Computed values

| Formula | Space group | Functional | Elastic constant C11 [GPa] | Elastic constant C12 [GPa] | Elastic constant C13 [GPa] | Elastic constant C22 [GPa] | Elastic constant C23 [GPa] | Elastic constant C33 [GPa] |
|---|---|---|---|---|---|---|---|---|
| Sn2In2Au3 | No. 12 | DFT (r2SCAN) | 103 | 69.7 | 62.0 | 63.3 | 47.8 | 97.7 |
| V3CrS6 | No. 2 | DFT (r2SCAN) | 146 | 33.8 | 36.4 | 137 | 40.1 | 121 |